Calculations on chalcopyrite AgInS2 in I-42d with r2SCAN+SOC yield a valence-band spin splitting Δv of 2 meV, a valence-band linear Rashba/Dresselhaus spin-splitting coefficient of 0.08 eV Å, a conduction-electron spin splitting of 0.00 meV and a conduction-band spin-splitting constant α of 0.06 eV Å. With r2SCAN+SOC, we obtain for Ga₂SrGeO₆ in C2/c a valence-band spin splitting Δv of 0.00 meV, a valence-band linear Rashba/Dresselhaus spin-splitting coefficient of 0.00 eV Å, a conduction-electron spin splitting of 0.00 meV and a conduction-band spin-splitting constant α of 0.00 eV Å. Calculations on LiAsTeO₆ in P3̄1c with r2SCAN+SOC yield a valence-band spin splitting Δv of 0.00 meV, a valence-band linear Rashba/Dresselhaus spin-splitting coefficient of 0.00 eV Å, a conduction-electron spin splitting of 0.00 meV and a conduction-band spin-splitting constant α of 0.00 eV Å. Calculations on NbTeI₃ in P2/c with r2SCAN+SOC yield a valence-band spin splitting Δv of 0.00 meV, a valence-band linear Rashba/Dresselhaus spin-splitting coefficient of 0.00 eV Å, a conduction-electron spin splitting of 0.00 meV and a conduction-band spin-splitting constant α of 0.00 eV Å.